Computed values

Crystal & Space group & Functional & Result \\
\hline
rock-salt CsF & - & LDA & hole mass (harmonic mean over directions) 1.788 m_e \\
Mg$_{5}$ZnO$_{6}$ & P-3m1, trigonal & PBEsol & volume 9.4 Å³ per atom \\